{"compound": "Al₂Ga₂In₂SbAs₅", "space_group": "P1", "method": "MACE-MPA-0 (machine-learned potential)", "formation energy from the elements [eV/atom]": -0.31}
{"compound": "ScInCu₂Se₃S", "space_group": "P1", "method": "DFT-HSE06", "formation energy from the elements [eV/atom]": -0.91}
{"compound": "AlPd₂Hf", "space_group": "P6₃/mmc", "method": "LAK", "formation energy from the elements [eV/atom]": -0.71}
{"compound": "In₃Zn₃AsP₂Te₃", "space_group": "Cm", "method": "vdW-DF2", "formation energy from the elements [eV/atom]": -0.37}
{"compound": "Pb2HgSSe2", "space_group": "Imm2", "method": "DFT-PBEsol", "formation energy from the elements [eV/atom]": -0.37}
{"compound": "Fr₂AsCl₅", "space_group": "I4mm", "method": "DFT-PBEsol", "formation energy from the elements [eV/atom]": -1.42}
{"compound": "ZnPdPtHf", "space_group": "I4̄m2", "method": "r2SCAN-L", "remark": "doubtful: it includes the strain energy of another functional's geometry", "formation energy from the elements [eV/atom]": -0.79}
{"compound": "Al₅AuZr", "space_group": "P4/mmm", "method": "MS2", "formation energy from the elements [eV/atom]": -0.32}
{"compound": "Al6P5Sb", "space_group": "P3m1", "method": "DFT-r2SCAN", "formation energy from the elements [eV/atom]": -0.61}
{"compound": "InAg₂BSe₄", "space_group": "I4̄", "method": "PET-OMAD-S (machine-learned potential)", "formation energy from the elements [eV/atom]": -0.21}
{"compound": "PdLi₅", "space_group": "P6̄2m", "method": "DFT-r2SCAN", "formation energy from the elements [eV/atom]": -0.17}
{"compound": "Li₂KAsBr₆", "space_group": "R3̄", "method": "DFT-PBEsol", "formation energy from the elements [eV/atom]": -1.29}
{"compound": "InAgIrMg", "space_group": "F4̄3m", "method": "DFT-PBEsol", "formation energy from the elements [eV/atom]": -0.18}
{"compound": "Al₃Pt₂Lu", "space_group": "P6/mmm", "method": "r2SCAN+SOC", "formation energy from the elements [eV/atom]": -1.03}
{"compound": "GaZn₃InSe₆", "space_group": "R3m", "method": "DFT (LDA)", "remark": "doubtful: it includes the strain energy of another functional's geometry", "formation energy from the elements [eV/atom]": -0.54}
{"compound": "SnHg₂SiAs₄", "space_group": "I4̄", "method": "DFT-HSE06", "formation energy from the elements [eV/atom]": -0.07}
{"compound": "AlTaW4", "space_group": "Cmmm", "method": "WC", "remark": "doubtful: it includes the strain energy of another functional's geometry", "formation energy from the elements [eV/atom]": 0.02}
{"compound": "rhombohedral NiLaO₃", "method": "DFT-r2SCAN", "remark": "doubtful", "formation energy from the elements [eV/atom]": -2.49}
{"compound": "InTi₂", "space_group": "Cmcm", "method": "DFT-r2SCAN", "formation energy from the elements [eV/atom]": -0.21}
{"compound": "Ni₂LiAsP", "space_group": "Cmcm", "method": "PET-OMat-S (machine-learned potential)", "formation energy from the elements [eV/atom]": -0.49}
{"compound": "InAl₅SbAs₅", "space_group": "Cm", "method": "DFT-HSE06", "formation energy from the elements [eV/atom]": -0.26}
{"compound": "Al₃In₂As₃P₂", "space_group": "R3m", "method": "optB88-vdW", "remark": "doubtful: it includes the strain energy of another functional's geometry", "formation energy from the elements [eV/atom]": -0.46}
{"compound": "Rb₂Mg₂PBi", "space_group": "P4mm", "method": "PET-MAD-S 1.6 (machine-learned potential)", "formation energy from the elements [eV/atom]": -0.67}
{"compound": "MgNbTi", "space_group": "Imm2", "method": "DFT-PBEsol", "formation energy from the elements [eV/atom]": 0.20}